DFT results

h-boron nitride (P63/mmc, no. 194), N_B–O_N pair, at the measured lattice, charge -1, atom: B with 1 O at 1.37 Å and 2 N at 1.45 Å, 1.4 Å from the defect | r2SCAN ΔSCF (remark: such values missed their lab check, which had only other elements) | E_B(B 1s) − E_B(B 1s, perfect crystal): -0.54 eV | B 1s initial-state CLS vs. defect-free bulk: -0.36 eV | final-state relaxation contribution to the B 1s BE shift from the perfect-lattice value: -0.18 eV